First-principles data

PBEsol+DMFT run on rhombohedral Cu1 Ni3 S8 (space group R-3), neutral V_S defect (next to 3 Ni and 1 S), 24-atom cell finished: max. long-lived d moment (PM state) = 0.307 μ_B, instantaneous d-shell moment (maximum over sites) = 1.125 μ_B
DFT (LDA) run on RhNiCuZn (space group F-43m) (remark: doubtful: it includes the strain energy of another functional's geometry) finished: formation enthalpy = -0.08 eV/atom
HSE06+D3 run on trigonal Se6 Ti1 Zr2 (space group P-31m), nanosheet, 2 layers finished: electron affinity χ = 5.14 eV
rVV10 run on orthorhombic Mo2 Te8 V1 W1 (space group Pmm2), P_Te defect (site 3 of 4), 1 in 16 finished: electronic DOS in a window of about ±0.4 eV centered on the Fermi energy = 0.414 states/eV per atom, spin polarization near the Fermi level = -2.65 %, net magnetic moment of the simulation cell (spin only) = 0.827 μ_B, largest local magnetic moment (spin contribution) = 0.517 μ_B
DFT-PBEsol run on trigonal Al1 In5 P5 Sb1 (space group P3m1), Si_P defect (site 2 of 5), 1 in 15 finished: substitution energy = 1.45 eV
HSE12 run on InAl4As2Sb3 (space group Cm), (010) surface, 6.4 Å film finished: VBM depth below vacuum = 5.57 eV
rev-vdW-DF2 run on HfTa4Nb5 (space group P4/mmm) (remark: doubtful: it includes the strain energy of another functional's geometry) finished: formation enthalpy = 0.03 eV/atom
HSEsol run on hexagonal Al1 C2 Ge1 Nb4 (space group P-6m2), neutral Nb_Ge defect, 32-atom cell finished: electronic DOS in a window of about ±0.4 eV centered on the Fermi energy = 0.311 states/eV per atom